copper(II) sulfide [P6_3mc] | GGA-PBE | elastic constant C13 64.71 GPa | elastic constant C33 133.6 GPa | elastic constant C44 16.14 GPa
GaAlAsSb [R3m] | r²SCAN+rVV10 | elastic constant C13 31.50 GPa | elastic constant C33 132.9 GPa | elastic constant C44 33.86 GPa | Poisson's ratio (Hill average) 0.251 | Vickers hardness (empirical estimate) 5.904 GPa | longitudinal speed of sound in a polycrystal 4.965 km/s